At the RPBE level, Cl substituting for Ni at the coincidence interface of Si-terminated NiSi2(111) with N-terminated TiN(111) (one solute atom per 0.88 nm², matched at 7:12 surface cells, rotated by 10.9°, TiN strained by -2.8% and -2.8%) (remark: not checked against measurements; an idealized interface, with no sites tried inside the TiN) shows a segregation energy from a substitutional site in bulk NiSi2 (negative if bound) (most stable site) of -3.44 eV.
According to RPBE, Co substituting for Ni at the Σ11 (113)[1-10] symmetric tilt grain boundary in fluorite NiSi2 (one solute atom per 0.72 nm²) (remark: not checked against measurements) has a segregation energy from a substitutional site in bulk NiSi2 (negative if bound) (most stable site) of 0.15 eV.
At the r²SCAN level, Ni on a Si site at the Si-terminated NiSi$_2$(111)/O-terminated α-quartz SiO$_2$(0001) coincidence interface (substituting for Si 2.0 Å from the interface plane, one antisite atom per 0.88 nm², matched at 7:4 surface cells, rotated by 19.1°, SiO2 strained by 2.4% and 2.4%) (remark: not checked against measurements; an idealized interface, with no sites tried inside the SiO2; the partner has distorted) shows a segregation energy from a substitutional site in bulk NiSi2 (negative if bound) of 1.45 eV.